Simulation summary

| Compound | Symmetry | Functional | Formation energy [eV per atom] |
|---|---|---|---|
| ThGe | Fm-3m | DFT-r2SCAN | -0.9 |
| In2S5Ti | #2 | r2SCAN+rVV10 | -1.0 |
| Al7Ge2Se6Si5 | #156 | DFT-PBEsol | -0.4 |
| HfN4SrZr2 | #166 | DFT-r2SCAN | -1.8 |